| formula | system | functional | remark | Fermi level, counted upwards from the conduction band minimum, at which the ion takes two electrons and parts into a neutral O vacancy and a distant ion (charge +1) [eV] |
|---|---|---|---|---|
| fluorine incorporated in place of oxygen in an amorphous InGaZnO₄ network quenched at 270 kelvin per picosecond | O site, original bond lengths 1.82 Å (Ga), 2.14 Å (In), 2.32 Å (In) | DFT-HSE06 | a learned potential made the glass; not checked against measurements; one site in one model | 0.46 |
| Cl on O's site in amorphous In-Zn oxide (In:Zn = 2:1) | at an O site originally bonded to Zn at 1.87 Å, In at 2.04 Å, Zn at 2.05 Å | DD-PBE0 | a learned potential made the glass; not checked against measurements; one site in one model; includes a lasting rearrangement of the glass | 0.82 |